bixbyite In₂O₃ (Ia3̄, No. 206), Cd atom occupying an In lattice site, charge +1, spin 1, on the In site with 6 O at a mean 2.19 Å, about C2 symmetry, nucleus: In with 6 O at 2.12 to 2.29 Å, 2.29 Å from the atom with the most spin, mean of 2 alike
functional: DD-PBE0 on HSE06 geometries
remark: a lower, rearranged state exists
NQCC of ¹¹⁵In: 196 MHz
N↑ − N↓ in the atom's Voronoi cell: -0.005 electrons

InGaZnO₄ (P2/m, No. 10), Li atom occupying a Zn lattice site next to a W atom occupying an In lattice site, Ga and Zn ordered in rows, charge 0, spin 1, on the In site with 6 O at a mean 2.19 Å, about C1 symmetry, nucleus: In with 6 O at 2.15 to 2.25 Å, 3.3 Å from the atom with the most spin
functional: r2SCAN on HSE06 geometries
remark: sensitive to the k-mesh
NQCC of ¹¹⁵In: 152 MHz
N↑ − N↓ in the atom's Voronoi cell: 0.026 electrons

hexagonal GaN, In atom occupying a Ga lattice site next to F at an interstitial site, charge 0, spin 1/2, about C1 symmetry, nucleus: In with 4 N at 2.12 to 2.14 Å, part of the defect, 3.44 Å from the atom with the most spin
functional: PBEsol on HSE06 geometries
remark: this charge is never the stable one; the sign means little, as η is near 1
NQCC of ¹¹⁵In: 80.2 MHz